Simulation summary

1. C13H9MnNO5 (Imma): r2SCAN+rVV10 Neel temperature 10 K, mean field temperature 35 K, Curie Weiss temperature -35 K, magnon bandwidth 3.6 meV, fastest magnon speed 1.9 km/s, slowest magnon speed 0.55 km/s